Within r2SCAN meta-GGA, one additional F atom incorporated in an amorphous Ta$_{50}$C$_{25}$N$_{25}$ matrix (in one cell, at the most stable site, with nearby atoms Ta 2.24, Ta 2.25, Ta 2.27, Ta 2.52, N 2.57 Å away) (remark: a most stable site has a host atom moved to another place, and a lower one may have been missed; a learned potential made the glass) is found to have a lowest of the three local vibrational mode (LVM) frequencies of F in the frozen host of 266 1/cm, a frozen-host F vibrational frequency ν$_2$ (second of three in ascending order) of 310 1/cm and a F vib. freq. (highest of 3, fixed host) of 315 1/cm.